First-principles data

As measured, MgSiO3 (phase not stated) has a density of 3.28 g/cm³.
Task: estimate the DFT-PBE result for magnesium metasilicate (MgSiO3) (space group C2/m, monoclinic).
Answer: density 3.546 g/cm3, mean nearest-neighbor separation 1.787 Å, a-axis length 10.79 Å, cell length b 2.829 Å, c 6.377 Å and β angle of the conventional unit cell 105.1 °

Task: estimate the DFT-PBE result for a neutral In vacancy in Y2ScInN4 (space group I4/mmm) (32-atom cell) (remark: doubtful: the moment doesn't fit the electron count, so bands are partly filled on this k-mesh).
Answer: net spin magnetisation per cell 0.864 μ_B and max. atomic spin moment ms 0.152 μ_B

Task: estimate the DFT-PBEsol result for a phosphorus substitutional on selenium (5-fold site) in thorium manganese selenide (ThMnSe3) (space group Cmcm, orthorhombic) (5.56% P-doped) (remark: not the ground state).
Answer: a-axis length 3.982 Å, cell length b 12.02 Å, c 9.230 Å, mean dopant–neighbour distance over the 5 closest atoms 2.725 Å and volume change per atom -2.743 %

Q: What does MACE-MPA-0 (machine-learned potential) give for H1 O3 Zr2 (space group Pn-3m, cubic)?
A: The Debye temperature from elastic constants is 530.2 K.